DFT results

With r²SCAN-D4//ωB97X-D3(BJ), we obtain for the gas-phase ion-pair formation e⁻ + FeCpH(CO) → FeH(CO)⁺ + Cp⁻ + e⁻ (remark: not checked against measurements) a thermochemical onset at 0 K of 9.94 eV.